- GeSe, sheet: LDA (remark: doubtful) E$_{vac}$ − E$_{CBM}$ 3.99 eV
- WTe2, sheet, two layers, turned 180°, Te over W: GGA-PBE E$_{vac}$ − E$_{CBM}$ 3.56 eV
- WSe$_2$, two-dimensional (2D) nanosheet, two layers, parallel, Se over W: PBE+D3(BJ) (remark: doubtful) E$_{vac}$ − E$_{CBM}$ 3.66 eV
- ZrSSe, two-dimensional (2D) nanosheet, two layers, turned 180°, S over S: LDA E$_{vac}$ − E$_{CBM}$ 5.48 eV
- Zn$_2$PBr, two-dimensional (2D) nanosheet: PBE+D3(BJ) (remark: doubtful) E$_{vac}$ − E$_{CBM}$ 3.89 eV
- GaS, two-dimensional (2D) nanosheet, two layers, turned 180°, S over S: PBE+D3(BJ) E$_{vac}$ − E$_{CBM}$ 3.78 eV
- MoS2, sheet, two layers, turned 180°, S over a hollow: HSE E$_{vac}$ − E$_{CBM}$ 4.05 eV
- MoSe$_2$, two-dimensional (2D) nanosheet: HSE06@PBE E$_{vac}$ − E$_{CBM}$ 3.34 eV
- PtSe$_2$, two-dimensional (2D) nanosheet, two layers, turned 180°, Se over a deeper Se: PW91 (remark: doubtful) E$_{vac}$ − E$_{CBM}$ 4.54 eV
- WS$_2$, two-dimensional (2D) nanosheet, two layers, parallel, S over S: r2SCAN+rVV10+SOC E$_{vac}$ − E$_{CBM}$ 4.07 eV
- Bi$_2$Se$_2$Te, two-dimensional (2D) nanosheet, two layers, parallel, Se over Se: HSE06@PBE E$_{vac}$ − E$_{CBM}$ 4.55 eV
- HfSSe, sheet, two layers, parallel, S over Se: LDA (remark: doubtful) E$_{vac}$ − E$_{CBM}$ 5.45 eV
- GeBrI, two-dimensional (2D) nanosheet, two layers, parallel, I over Ge: HSE (remark: doubtful) E$_{vac}$ − E$_{CBM}$ 4.22 eV
- BiSbTe3, sheet, two layers, parallel, Te over Sb: PBE+D3 (remark: doubtful) E$_{vac}$ − E$_{CBM}$ 4.39 eV
- In$_2$SeS, two-dimensional (2D) nanosheet: r2SCAN+rVV10 (remark: doubtful) E$_{vac}$ − E$_{CBM}$ 4.40 eV
- ZrAsBr, two-dimensional (2D) nanosheet, two layers, parallel, As over As: HSE06@PBE (remark: doubtful) E$_{vac}$ − E$_{CBM}$ 3.21 eV
- WSTe, two-dimensional (2D) nanosheet, two layers, parallel, S over W: HSE06@PBE (remark: doubtful) E$_{vac}$ − E$_{CBM}$ 2.74 eV
- CuI, two-dimensional (2D) nanosheet, two layers, turned 180°, I over I: r2SCAN+D3(BJ) E$_{vac}$ − E$_{CBM}$ 2.62 eV
- GeSb2Te4, sheet: TPSS (remark: doubtful) E$_{vac}$ − E$_{CBM}$ 4.15 eV
- GaInSSe, two-dimensional (2D) nanosheet, two layers, turned 180°, S over Ga: PBE+D3(BJ) (remark: doubtful) E$_{vac}$ − E$_{CBM}$ 4.04 eV
- PtO2, sheet, two layers, parallel, O over a deeper O: HSE06@PBE E$_{vac}$ − E$_{CBM}$ 5.11 eV
- CoBr2, sheet, two layers, parallel, Br over Co: rev-vdW-DF2 E$_{vac}$ − E$_{CBM}$ 5.98 eV
- GaInSe$_2$, two-dimensional (2D) nanosheet, two layers, turned 180°, Se over a hollow: PBEsol+D3(BJ) (remark: doubtful) E$_{vac}$ − E$_{CBM}$ 4.28 eV
- WSeTe, two-dimensional (2D) nanosheet, two layers, turned 180°, Te over a hollow: PBE+D3(BJ) (remark: doubtful) E$_{vac}$ − E$_{CBM}$ 4.34 eV
- MoSTe, two-dimensional (2D) nanosheet, two layers, turned 180°, S over Te: r²SCAN (remark: doubtful) E$_{vac}$ − E$_{CBM}$ 3.30 eV
- SiSSe, two-dimensional (2D) nanosheet: LDA+SOC (remark: doubtful) E$_{vac}$ − E$_{CBM}$ 5.57 eV
- SnS$_2$, two-dimensional (2D) nanosheet, two layers, parallel, S over S: r²SCAN E$_{vac}$ − E$_{CBM}$ 5.25 eV
- PbI2, sheet, two layers, parallel, I over Pb: HSEsol E$_{vac}$ − E$_{CBM}$ 3.82 eV
- ZrS$_2$, two-dimensional (2D) nanosheet, two layers, parallel, S over a deeper S: LDA E$_{vac}$ − E$_{CBM}$ 5.61 eV
- SnBiSbTe4, sheet, two layers, parallel, Te over Bi: rVV10 (remark: doubtful) E$_{vac}$ − E$_{CBM}$ 4.59 eV
- InTe, two-dimensional (2D) nanosheet, two layers, turned 180°, Te over Te: HSE E$_{vac}$ − E$_{CBM}$ 3.72 eV
- Ga$_2$SeS, two-dimensional (2D) nanosheet, two layers, turned 180°, S over Ga: PBEsol+D3 (remark: doubtful) E$_{vac}$ − E$_{CBM}$ 3.61 eV